DFT results

When TaN2F4 (P-1) (-3% uniaxial strain along [001]) is calculated with rVV10 (remark: without LO-TO splitting), the top zone-centre optical mode is 2320 cm^-1. When TiSi (P21/m) is calculated with WC, the DOS within ~0.4 eV of E_F is 0.475 states/eV per atom. We ran LDA (VWN) on Zn3AuZr4 (P4/mmm) and found that its calculated band gap E_g is 0.00 eV. When Al3AgSb2Te2 (P-4m2) is calculated with DFT (PBEsol), the Debye temperature Θ_D from the average sound velocity is 227.6 K. When δ′-NbN (P63/mmc) is calculated with hybrid DFT (HSE06), the DOS within ~0.4 eV of E_F is 0.149 states/eV per atom. We ran PET-OMat-S+D3(BJ) (machine-learned potential) on ordered Mg0.375Zn0.625S0.625Se0.375 (P3m1) and found that its Hill shear modulus is 24.47 GPa, its E_Hill is 65.08 GPa, its elastic modulus C11 is 99.66 GPa, its elastic modulus C12 is 51.32 GPa, its elastic modulus C13 is 40.33 GPa and its elastic modulus C33 is 111.0 GPa. We ran DFT (PBEsol) on AuZr3 (P4/mmm) and found that its elastic modulus C13 is 107.0 GPa, its elastic modulus C33 is 146.8 GPa, its elastic modulus C44 is 73.96 GPa, its isotropic Poisson ratio (VRH) is 0.328, its longitudinal wave speed c_L in a polycrystal is 4.412 km/s and its S-wave velocity of the polycrystalline material is 2.233 km/s. We ran OFR2 on Sn2Cu5 (P4/mmm) (constrained to the Pt5Sn2 lattice) and found that its calculated band gap E_g is 0.00 eV.